{"compound": "3C-CSi", "space_group": "F-43m, cubic", "system": "C vacancy neighboring an Al atom occupying a Si lattice site (V_{C}–Al_{Si}), 3C polytype, charge 0, spin 1/2, about Cs symmetry, nucleus: C with 4 Si at 1.86 to 1.89 Å, 4.88 Å from the atom with the most spin, mean of 2 alike", "method": "r2SCAN on HSE06 geometries", "remark": "in a test radical the isotropic part was over 25% off the all-electron value", "isotropic ¹³C hyperfine coupling constant [MHz]": 29.8, "¹³C anisotropic hyperfine parameter b (A∥ = a + 2b) [MHz]": 3.46}